Computed values

| compound | symmetry | system | functional | result | experimental value |
|---|---|---|---|---|---|
| cubic CrN | - | on the r2SCAN structure | PBE0 | calculated smallest direct gap 2.54 eV | - |
| K2Zn(CN)4 | No. 227 | - | HSE06 hybrid DFT | formation energy -0.14 eV atom⁻¹ | formation enthalpy = -100 kJ/mol, or -0.09422 eV/atom (298 K) |